First-principles data

According to DFT (r2SCAN), Hf15MoC16 in R-3m has a density of 12.48 g/cm³, an energy above competing phases of 18 meV/atom, a cohesive energy of 7.98 eV/atom and a states at Fermi level of 0.13 per eV per atom.
At the HSEsol level, SrSO4 in P21/c shows a formation energy of -2.42 eV/atom. Measurements on SrSO4 (Pnma) find a formation enthalpy of -1453.1 kJ/mol (298 K).
At the HSE06+D3 level, rhombohedral GaGeSe in R-3m, rhombohedral shows a calculated band gap of 1.00 eV.
According to DFT (r2SCAN), orthorhombic CaSi2Sm in Pmmn, orthorhombic has a density of 4.38 g/cm³, an energy above competing phases of 0 meV/atom and a states at Fermi level of 0.43 per eV per atom.
According to SCAN, cubic HfO8Sr6 in Fm-3m, cubic has a volume of 17.2 Å³/atom.
At the r2SCAN+rVV10 level, trigonal Ca2N2OSn in P-3m1, trigonal shows a density of 5.11 g/cm³, an energy above competing phases of 4 meV/atom and a cohesive energy of 4.95 eV/atom.
According to DFT (r2SCAN), the (111) facet of kyawthuite (bismuth antimonate) has a surface energy of 0.93 J/m2.
According to revTPSS, Ta3BC2 in Cmcm has a formation energy of -0.77 eV/atom.